First-principles data

Calculations on Zr6ON in R32 with r2SCAN yield an average volume per atom of 18.1 Å³/atom. With r2SCAN, we obtain for TiMo₆S₈ in P1 an average volume per atom of 17.9 Å³/atom. With r2SCANh, we obtain for K₂CuV₂O₈ in P2₁ an average volume per atom of 15.5 Å³/atom. With r2SCAN+U, we obtain for MnFeSnSb₂(PO₄)₆ in P1 an average volume per atom of 12.8 Å³/atom. With r2SCAN, we obtain for ZrZnAl₂ in P4/mmm an average volume per atom of 16.7 Å³/atom. With r2SCAN, we obtain for Nb₂V₂N₅ in I4₁/a an average volume per atom of 10.3 Å³/atom. Calculations on Ca₃Nb₄O₁₄ in R3̄m with r2SCAN yield an average volume per atom of 13.6 Å³/atom. Calculations on Pr₂PtS₅ in Pbam with r2SCAN yield an average volume per atom of 21.3 Å³/atom.